With PBEsol, we obtain for Nb/Rh(111) (single adatom) (remark: the same calculation in r2SCAN+rVV10 missed its lab check on barriers) a hopping barrier along the easiest diffusion direction of 0.392 eV. Calculations on an isolated Pt adatom on strained Cu(110) (in-plane ε$_{xx}$ = ε$_{yy}$ = −3%) with PBEsol (remark: not checked against measurements; the adatom is metastable, as it's lower once it enters or rearranges the surface) yield a hopping barrier along the easiest diffusion direction of 0.487 eV, an E$_{d}$ (hopping, second easiest direction) of 2.060 eV and an E$_{a}$ for exchange with a surface atom of 0.172 eV. Calculations on a single W adatom on two layers of pseudomorphic Pt on Ru(0001) with r²SCAN+rVV10 (remark: not checked against measurements; the adatom is metastable, as it's lower once it enters or rearranges the surface; the added element's arrangement is assumed) yield a hopping barrier along the easiest diffusion direction of 0.159 eV. Calculations on F/Al(100) (single adatom) with PBEsol (remark: the same calculation in r2SCAN+rVV10 missed its lab check on barriers) yield a hopping barrier along the easiest diffusion direction of 0.210 eV.